Ge(100)-2×1 with each dimer capped by one OH and one H and all OH aligned along one side of the row, etch step (*Ge)2(*GeH)Ge(OH) + HF(g) + HF(g) → (*Ge)(*GeH)GeF(OH) + *GeH + HF(g) (HF breaking the Ge-Ge back bond, with a second HF as the proton's relay), Ge with initial-state bonds to O at 1.80 Å and to Ge at 2.44, 2.45 and 2.52 Å, 2.44 Å bond cleaving, in a 1.28 nm² cell
functional: HSE06-D3(BJ)//r2SCAN+rVV10
remark: not checked against measurements
ΔE_ads of the co-adsorbed reactant pair (negative if favorable): -1.55 eV
ΔE_rxn with reactants and products at infinite separation: 0.10 eV
ΔE_rxn (separated reactants → separated products, best site found): 0.06 eV
ΔE_rxn from isolated reactants to adsorbed products (before desorption): -0.44 eV
E_des of the gaseous product: 0.54 eV

α-cristobalite SiO2(101) with 4.9 single silanols per nm², etch step (*O)3SiF + HF(g) + HF(g) → (*O)2SiF2 + *OH + HF(g) (HF breaking the Si-O back bond, with a second HF as the proton's relay), 1.63 nm² cell
functional: RPBE//r2SCAN+rVV10
remark: not checked against measurements
pre-reaction coadsorption energy of both molecules, negative when bound: -0.70 eV
ΔE (separated reactants → separated products): 0.72 eV
overall reaction energy at the most favorable site found, separated reactants to separated products: -0.07 eV
energy of reaction from the isolated reactants to the adsorbed products, without desorption: 0.61 eV

fluorinated wurtzite ZnO(10-10), with 11.9 F per nm², etch step *ZnF + *O + HF(g) + HF(g) → *ZnF-F + *O-H + HF(g), where F is shared with Zn and Zn (HF splitting its H-F bond over ZnF and O, with a second HF as the proton's relay), at a site with one Zn that starts bonded to O at 1.88, O at 1.93, O at 1.99 and F at 2.05 Å, 1.34 nm² cell
functional: r2SCAN+rVV10
remark: not checked against measurements; the surface is metastable, as it has a lower form
ΔE_ads of the co-adsorbed reactant pair (negative if favorable): -1.29 eV
ΔE_rxn with reactants and products at infinite separation: -1.13 eV
ΔE_rxn from isolated reactants to adsorbed products (before desorption): -1.86 eV
E_des of the gaseous product: 0.73 eV

β-Si3N4(0001) with 6.0 NH2 and 6.0 NH per nm², reaction N-Zr(NEtMe)3* + NH3 + NH3 → N-Zr(NH2)(NEtMe)2* + HNEtMe + NH3 (co-reactant's ligand exchange; following N-H* + Zr(NEtMe)4 → N-Zr(NEtMe)3* + HNEtMe; the grafted Zr is bonded to one NH and one NH2 of the surface), 1.50 nm² cell
functional: HSE06-D3(BJ)//r2SCAN+rVV10
remark: not checked against measurements; includes a rearrangement of the surface
pre-reaction co-adsorption energy of both molecules, negative if bound: -0.98 eV

Si(111) surface with each topmost Si atom capped by a single CH₃, etch step (*Si)3Si(CH3) + HF(g) + HF(g) → (*Si)3SiF + CH4(g) + HF(g) (HF replacing CH3, with a second HF as the proton's relay), computational cell spanning 1.15 nm² in the surface plane
functional: HSE06-D3(BJ)//r2SCAN+rVV10 with a CCSD(T) cluster correction
remark: not checked against measurements
ΔE_ads of the co-adsorbed reactant pair (negative if favorable): -0.41 eV
ΔE_rxn with reactants and products at infinite separation: -1.34 eV
ΔE_rxn from isolated reactants to adsorbed products (before desorption): -1.75 eV
combined desorption energy of the two volatile products: 0.41 eV

Si0.5Ge0.5(100), with OH on each dimer's Si and H on its Ge, on alternate sides of the row, etch step (*GeH)(*Si)2Si(OH) + HF(g) + H2O(g) → (*GeH)(*Si)2SiF + H2O(g) + H2O(g) (HF replacing OH, with H2O as the proton's relay), at the Si that starts bonded to O at 1.66, Si at 2.35, Si at 2.36 and Ge at 2.47 Å, whose 1.66 Å bond breaks, 1.22 nm² cell
functional: HSE06-D3(BJ)//r2SCAN+rVV10 with a CCSD(T) cluster correction
remark: not checked against measurements; one random arrangement of the alloy
ΔE_ads of the co-adsorbed reactant pair (negative if favorable): -1.19 eV
ΔE_rxn with reactants and products at infinite separation: -0.36 eV
ΔE_rxn from isolated reactants to adsorbed products (before desorption): -1.16 eV
combined desorption energy of the two volatile products: 0.80 eV

a-Si₂N₂O slab carrying 1.7 NH₂, 3.4 OH and 3.4 NH per nm² of surface, etch step (*N)(*O)2Si(NH2) + HF(g) + H2O(g) → (*N)(*O)SiF(NH2) + *OH + H2O(g) (HF breaking the Si-O back bond, with H2O as the proton's relay), Si site, starting coordination 2 O (1.63, 1.64 Å) + 2 N (1.71, 1.72 Å), rupture of the 1.63 Å bond, lateral cell area 1.18 nm²
functional: r2SCAN+rVV10
remark: not checked against measurements; one patch of a glass that a learned potential made; one site of one small amorphous model; the surface is metastable, as it has a lower form
ΔE_ads of the co-adsorbed reactant pair (negative if favorable): -1.72 eV
ΔE_rxn (separated reactants → separated products, best site found): -0.65 eV

AlN(10-10) with coadsorbed OH (one on each surface Al) and H (one on each surface N), etch step *Al + *OH + HCl(g) + H2O(g) → *Al-Cl + H2O(g) + H2O(g) (HCl turning OH into H2O, with H2O as the proton's relay), computational cell spanning 0.93 nm² in the surface plane
functional: RPBE//r2SCAN+rVV10
remark: not checked against measurements; the surface is metastable, as it has a lower form
ΔE_ads of the co-adsorbed reactant pair (negative if favorable): -0.21 eV
ΔE_rxn with reactants and products at infinite separation: -0.09 eV
ΔE_rxn from isolated reactants to adsorbed products (before desorption): -0.29 eV
combined desorption energy of the two volatile products: 0.20 eV

GaN(0001), with three Cl for every four top Ga atoms, etch step *GaCl + *N + HF(g) + HF(g) → *GaCl-F + *N-H + HF(g), where F is shared with Ga and Ga (HF splitting its H-F bond over GaCl and N, with a second HF as the proton's relay), at a site where one N atom starts bonded to Ga at 1.93, Ga at 1.94, Ga at 1.95, Ga at 1.98 Å, 1.05 nm² cell
functional: HSE06-D3(BJ)//r2SCAN+rVV10
remark: not checked against measurements; other bonds change too; the polar slab has an unscreened field
pre-reaction coadsorption energy of both molecules, negative when bound: -0.89 eV
overall reaction energy at the most favorable site found, separated reactants to separated products: 0.53 eV

hydroxylated β-Ga2O3(010), with 5.8 terminal OH and 5.8 bridging OH per nm², etch step *Ga + *OH + HF(g) + HF(g) → *Ga-F + HF(g) + H2O(g) (HF turning OH into H2O, with a second HF as the proton's relay), 1.37 nm² cell
functional: HSE06-D3(BJ)//r2SCAN+rVV10
remark: not checked against measurements
ΔE_ads of the co-adsorbed reactant pair (negative if favorable): -1.44 eV
ΔE_rxn with reactants and products at infinite separation: 0.20 eV
ΔE_rxn (separated reactants → separated products, best site found): -0.38 eV
ΔE_rxn from isolated reactants to adsorbed products (before desorption): -1.77 eV